## amorphous gallium zinc oxide with an atomic Ga:Zn ratio of 5:1, Ga atom (bonded to 6 O at 1.91 to 2.10 Å), undefected host, quenched structure no. 3
r2SCAN results
remark: such values missed their lab check; a learned potential made the glass
⁷¹Ga NMR quadrupolar coupling parameter C_Q: 16.7 MHz
quadrupole asymmetry parameter η: 0.32

## In-Ga-Zn oxide (amorphous, 1:4:1 metal atomic ratio), Ga atom (bonded to 4 O; 3.28 Å from the defect) at an O vacancy (charge 0; the missing O was bonded to 1 In and 2 Ga; nearest metals Ga at 1.8 Å, In at 1.8 Å, Ga at 2.6 Å, Ga at 3.3 Å and Ga at 3.3 Å)
r2SCAN results
remark: such values missed their lab check; a learned potential made the glass
⁷¹Ga NMR quadrupolar coupling parameter C_Q: 9.7 MHz
quadrupole asymmetry parameter η: 0.75

## In-Ga-Zn oxide (amorphous, 1:3:2 metal atomic ratio), Ga atom (bonded to 4 O; 3.96 Å from the defect) at interstitial H (charge +1; as a hydroxyl; nearest metals Zn at 2.2 Å, Zn at 2.4 Å, In at 2.6 Å, Zn at 2.6 Å and Ga at 2.9 Å)
HSE06 on r2SCAN geometries results
remark: such values missed their lab check; a learned potential made the glass
⁷¹Ga NMR quadrupolar coupling parameter C_Q: -16.2 MHz

## amorphous gallium zinc oxide with an atomic Ga:Zn ratio of 1:1, Ga atom (bonded to 5 O at 1.86 to 2.11 Å), undefected host, quenched structure no. 7
HSE06 on r2SCAN geometries results
remark: such values missed their lab check; a learned potential made the glass
⁷¹Ga NMR quadrupolar coupling parameter C_Q: 17.3 MHz

## amorphous gallium zinc oxide with an atomic Ga:Zn ratio of 1:2, Ga atom (with a share of the trapped electrons; neighbours O at 1.90, 1.93, 2.16 and 2.19 Å; nearest metal Zn at 2.78 Å; 1.78 Å from the defect) at an O vacancy with one H 2.4 Å away (charge -1; as H on metal; the missing O was bonded to 1 Ga and 3 Zn; the metals nearest to the vacant site are Zn at 1.6 Å, Ga at 1.8 Å, Zn at 2.0 Å, Zn at 2.5 Å and Zn at 3.5 Å)
HSE06 on r2SCAN geometries results
remark: such values missed their lab check; a learned potential made the glass; metals trap two of the electrons, and in HSE06 such forms are almost never as stable as charge +1
⁷¹Ga NMR quadrupolar coupling parameter C_Q: 17.2 MHz
quadrupole asymmetry parameter η: 0.73

## amorphous In-Ga oxide (In:Ga = 1:1), Ga atom (bonded to 5 O at 1.90 to 2.09 Å), defect-free, quenched sample 6
r2SCAN results
remark: such values missed their lab check; a learned potential made the glass
⁷¹Ga NMR quadrupolar coupling parameter C_Q: 15.2 MHz
quadrupole asymmetry parameter η: 0.75

## amorphous indium gallium oxide with an atomic In:Ga ratio of 1:5, Ga atom (bonded to 4 O; to 5 O without the defect; 2.13 Å from the defect) at an O vacancy (charge 0; the missing O was bonded to 3 Ga; nearest metals Ga at 1.5 Å, Ga at 2.0 Å, Ga at 2.1 Å, In at 3.5 Å and Ga at 3.7 Å)
HSE06 on r2SCAN geometries results
remark: such values missed their lab check; a learned potential made the glass; the sign means little, as η is near 1
⁷¹Ga NMR quadrupolar coupling parameter C_Q: -20.8 MHz

## In-Ga-Zn oxide (amorphous, 1:1:2 metal atomic ratio), Ga atom (bonded to 4 O; 3.82 Å from the defect) at an O vacancy holding one H (charge +1; as H on metal; the missing O was bonded to 1 In, 1 Ga and 2 Zn; nearest metals Ga at 1.8 Å, Zn at 2.2 Å, In at 2.5 Å, Zn at 2.9 Å and Ga at 3.2 Å)
LAK on r2SCAN geometries results
remark: such values missed their lab check; a learned potential made the glass
⁷¹Ga NMR quadrupolar coupling parameter C_Q: -11.2 MHz

## amorphous indium gallium oxide with an atomic In:Ga ratio of 2:1, Ga atom (bonded to 5 O at 1.89 to 2.10 Å), undefected host, quenched structure no. 3
r2SCAN results
remark: such values missed their lab check; a learned potential made the glass
⁷¹Ga NMR quadrupolar coupling parameter C_Q: 24.5 MHz
quadrupole asymmetry parameter η: 0.34

## amorphous gallium zinc oxide with an atomic Ga:Zn ratio of 2:1, Ga atom (bonded to 4 O; 2.88 Å from the defect) at interstitial H (charge -1; as H on metal; nearest metals Ga at 1.5 Å, Zn at 2.4 Å, Ga at 2.5 Å, Ga at 2.9 Å and Ga at 3.3 Å)
r2SCAN results
remark: such values missed their lab check; a learned potential made the glass; usually not the lowest form at this charge
⁷¹Ga NMR quadrupolar coupling parameter C_Q: 15.9 MHz
quadrupole asymmetry parameter η: 0.70

## amorphous indium gallium oxide with an atomic In:Ga ratio of 1:2, Ga atom (bonded to 4 O; 2.87 Å from the defect) at an O vacancy holding one H (charge -1; as H on metal; the missing O was bonded to 3 Ga; nearest metals Ga at 1.6 Å, In at 2.2 Å, Ga at 2.3 Å, Ga at 2.9 Å and Ga at 3.4 Å)
HSE06 on r2SCAN geometries results
remark: such values missed their lab check; a learned potential made the glass; metals trap two of the electrons, and in HSE06 such forms are almost never as stable as charge +1; the sign means little, as η is near 1
⁷¹Ga NMR quadrupolar coupling parameter C_Q: -15.4 MHz

## amorphous In-Ga-Zn oxide (In:Ga:Zn = 1:2:1), Ga atom (bonded to 4 O at 1.84 to 1.87 Å) (the higher in coupling of 2 such), defect-free, quenched sample 7
HSE06 on r2SCAN geometries results
remark: such values missed their lab check; a learned potential made the glass
⁷¹Ga NMR quadrupolar coupling parameter C_Q: 11.7 MHz

## amorphous Ga-Zn oxide (Ga:Zn = 1:5), Ga atom (bonded to 4 O; 2.79 Å from the defect) at an O vacancy holding two H (charge 0; as two H on metals; the missing O was bonded to 2 Ga and 1 Zn; nearest metals Ga at 1.8 Å, Zn at 2.0 Å, Ga at 2.8 Å, Zn at 3.2 Å and Zn at 3.3 Å)
LAK on r2SCAN geometries results
remark: such values missed their lab check; a learned potential made the glass; includes a lasting rearrangement of the glass
⁷¹Ga NMR quadrupolar coupling parameter C_Q: 21.6 MHz

## In-Ga-Zn oxide (amorphous, 2:3:1 metal atomic ratio), Ga atom (bonded to 4 O; 3.51 Å from the defect) at an O vacancy holding two H (charge +2; as one H on metal and a hydroxyl; the missing O was bonded to 2 In and 2 Ga; nearest metals Ga at 1.9 Å, Ga at 2.4 Å, In at 2.5 Å, In at 3.0 Å and In at 3.4 Å)
HSE06 on r2SCAN geometries results
remark: such values missed their lab check; a learned potential made the glass
⁷¹Ga NMR quadrupolar coupling parameter C_Q: 14.0 MHz

## InGaZnO4 in a low-density amorphous state at 4.75 g/cm³, Ga atom (bonded to 4 O; 3.82 Å from the defect) at an O vacancy (charge +2; the missing O was bonded to 1 In, 1 Ga and 2 Zn; nearest metals Zn at 1.9 Å, Ga at 2.2 Å, In at 2.6 Å, Zn at 2.7 Å and Zn at 3.0 Å)
LAK on r2SCAN geometries results
remark: such values missed their lab check; a learned potential made the glass; includes a lasting rearrangement of the glass
⁷¹Ga NMR quadrupolar coupling parameter C_Q: -13.4 MHz

## Ga2O3 with an amorphous structure, Ga atom (bonded to 4 O; 2.85 Å from the defect) at an O vacancy holding one H (charge -1; as H on metal; the missing O was bonded to 3 Ga; nearest metals Ga at 1.4 Å, Ga at 1.5 Å, Ga at 2.6 Å, Ga at 2.8 Å and Ga at 3.4 Å)
r2SCAN results
remark: such values missed their lab check; a learned potential made the glass; the structure isn't a minimum in HSE06; metals trap two of the electrons; the sign means little, as η is near 1
⁷¹Ga NMR quadrupolar coupling parameter C_Q: -11.3 MHz
quadrupole asymmetry parameter η: 0.97

## In-Ga-Zn oxide (amorphous, 3:2:1 metal atomic ratio), Ga atom (bonded to 4 O; 3.22 Å from the defect) at an O vacancy (charge 0; the missing O was bonded to 1 In, 2 Ga and 1 Zn; nearest metals In at 1.6 Å, Ga at 1.6 Å, Ga at 2.7 Å, Zn at 3.1 Å and Ga at 3.2 Å)
HSE06 on r2SCAN geometries results
remark: such values missed their lab check; a learned potential made the glass; the structure isn't a minimum in HSE06
⁷¹Ga NMR quadrupolar coupling parameter C_Q: 8.4 MHz

## In-Ga-Zn oxide (amorphous, 4:2:3 metal atomic ratio), Ga atom (bonded to 5 O; 3.71 Å from the defect) at an O vacancy holding one H (charge -1; as H on metal; the missing O was bonded to 2 In and 2 Zn; nearest metals In at 1.7 Å, In at 2.1 Å, Zn at 2.3 Å, Zn at 2.3 Å and In at 3.2 Å)
HSE06 on r2SCAN geometries results
remark: such values missed their lab check; a learned potential made the glass; metals trap two of the electrons, and in HSE06 such forms are almost never as stable as charge +1
⁷¹Ga NMR quadrupolar coupling parameter C_Q: 17.1 MHz

## In-Ga-Zn oxide (amorphous, 1:1:4 metal atomic ratio), Ga atom (bonded to 4 O at 1.85 to 1.87 Å), undefected host, quenched structure no. 6
HSE06 on r2SCAN geometries results
remark: such values missed their lab check; a learned potential made the glass
⁷¹Ga NMR quadrupolar coupling parameter C_Q: -10.3 MHz

## amorphous In-Ga oxide (In:Ga = 3:1), Ga atom (bonded to 5 O; 2.56 Å from the defect) at interstitial H (charge -1; as H on metal; nearest metals Ga at 1.7 Å, In at 2.0 Å, Ga at 2.6 Å, In at 3.6 Å and Ga at 3.7 Å)
HSE06 on r2SCAN geometries results
remark: such values missed their lab check; a learned potential made the glass; usually not the lowest form at this charge
⁷¹Ga NMR quadrupolar coupling parameter C_Q: -27.8 MHz

## In-Ga-Zn oxide (amorphous, 2:1:3 metal atomic ratio), Ga atom (bonded to 4 O; 3.15 Å from the defect) at an O vacancy holding one H (charge -1; as H on metal; the missing O was bonded to 2 In, 1 Ga and 1 Zn; nearest metals In at 2.0 Å, In at 2.2 Å, Zn at 2.5 Å, Ga at 3.0 Å and Zn at 3.1 Å)
LAK on r2SCAN geometries results
remark: such values missed their lab check; a learned potential made the glass; metals trap two of the electrons, and in HSE06 such forms are almost never as stable as charge +1
⁷¹Ga NMR quadrupolar coupling parameter C_Q: 19.0 MHz